formula  space group  system  theory  ¹³C isotropic hyperfine parameter a_iso [MHz]  b(¹³C) (where A∥ = a + 2b) [MHz]  atomic spin population (Voronoi partitioning) [electrons]  PAW-sphere s spin population of the atom [electrons]  p-projected spin magnetization within the atom's PAW sphere [electrons]
C  Fd-3m  S on C's site next to interstitial H, charge 0, spin 1/2, about Cs symmetry, nucleus: C with 4 C at 1.52 to 1.57 Å, 2.48 Å from the atom with the most spin, mean of 2 alike  HSE  62.7  1.13  0.028  0.008  0.003